Within B3PW91, CaCl2 (space group P42/mnm) is found to have a calculated band gap of 7.26 eV. When CaCl2 (Pnnm) is measured, the band gap is 10.5 eV (single crystal, XPS and quantum yield).